First-principles data

At the DFT (r2SCAN) level, interstitial Ir in amorphous Y2Si2O7 (q = 0, cell-to-cell mean) (remark: a learned potential made the glass) shows a Bader charge of Ir at the transition state of migration of -0.09 e, a transition-state total magnetic moment for migration of 1 μ_B, a minimum Ir–neighbour separation at the saddle point of the migration path of 2.04 angstrom and a transition-state strain energy of the glass matrix for migration of 2.31 eV.
At the DFT (r2SCAN) level, interstitial Ir in amorphous AlN (q = -1, ensemble mean over amorphous models, lowest-energy site in each) (remark: a learned potential made the glass) shows a net Bader charge of Ir of -1.36 e and a spin moment of the whole cell (N↑ − N↓) of 0.0 μ_B.
At the DFT (r2SCAN) level, Ir substituting for Ni in nickel monosilicide (NiSi) (space group #62) shows an Ir Bader charge of -1.93 e, a μ(Ir) of 0 μ_B, a defect relaxation volume of 5.8 Å³, a closest Ir-Si contact of 2.34 angstrom and a closest Ir-Ni contact of 2.66 angstrom.
At the r2SCAN on r2SCAN+rVV10 geometries level, a surface Ir atom (bonded to O and 9 Ir, and to Sn of the adsorbate; 1.2 Å below the adsorbate-free surface's top heavy atom; one of 3 alike) beside reacted SnCl4 (split into ClSn (on Ir) and 3 × Cl (on Ir)) on 0.25 ML O(fcc)/Ir(111)-(2×2) (at a coverage of 0.98/nm²) (remark: other products may be lower) shows a Bader charge on Ir in the ground state of 0.10 e and a Bader charge on core-ionised Ir, counting the hole's positive charge of -0.05 e.